formula; symmetry; method; p-type pinning level E_pin − E_VBM [eV]
Al4ThC4; I4/m; the study of doping limits (r2SCAN, against HSE06's band edges); 0.26